Calculated properties

crystal & space group & functional & remark & ΔE_f [eV atom⁻¹] \\
\hline
FeCuSi & Cmcm & GAM & doubtful: it includes the strain energy of another functional's geometry & -0.33 \\
Ti4Co3IrAs4 & #215 & LDA & doubtful: it includes the strain energy of another functional's geometry & -0.86 \\
Li2Lu2Pd2PbSi & #160 & LDA & doubtful: it includes the strain energy of another functional's geometry & -0.69 \\
Mg2CdZn4O7 & #160 & r²SCAN & - & -1.92 \\
ordered CuS0.25Te0.75 & #99 & TPSS & doubtful: it includes the strain energy of another functional's geometry & -0.02 \\
V7Ni & #229 & HSE & - & -0.03 \\
Ni2CoSi & F-43m & GGA-PBEsol & - & -0.38 \\
HfIrGa5 & #123 & optB88-vdW & doubtful: it includes the strain energy of another functional's geometry & -0.34 \\